[r2SCAN] AgMgRuF6 (P-31c): specific heat at constant volume at 298 K = 0.548 J/g·K